Computed values

orthorhombic Cu2RbI3 (space group Pnma, no. 62), (001) slab, film thickness 16.6 Å
functional: HSE
surface energy σ: 0.08 J/m^2